DFT results

Within r2SCAN, Pd₇Ga₃ in C2/m is found to have an rms atomic displacement of palladium per Cartesian direction at 298 K of 0.084 angstrom and an rms atomic displacement of gallium per Cartesian direction at 298 K of 0.094 angstrom.

CaLaGaO₄ in Pnma was studied in r2SCAN, where its rms atomic displacement of calcium per Cartesian direction at 298 K equals 0.080 angstrom, its rms atomic displacement of lanthanum per Cartesian direction at 298 K equals 0.074 angstrom, its rms atomic displacement of gallium per Cartesian direction at 298 K equals 0.074 angstrom and its rms atomic displacement of oxygen per Cartesian direction at 298 K equals 0.086 angstrom.

Within r2SCAN, Ba₃Sc₂O₆ in I4/mmm is found to have an rms atomic displacement of barium per Cartesian direction at 298 K of 0.083 angstrom, an rms atomic displacement of scandium per Cartesian direction at 298 K of 0.069 angstrom and an rms atomic displacement of oxygen per Cartesian direction at 298 K of 0.100 angstrom.

K₆MnTe₄ in P6₃mc was studied in r²SCAN+rVV10, where its rms atomic displacement of potassium per Cartesian direction at 298 K equals 0.178 angstrom, its rms atomic displacement of manganese per Cartesian direction at 298 K equals 0.138 angstrom and its rms atomic displacement of tellurium per Cartesian direction at 298 K equals 0.149 angstrom.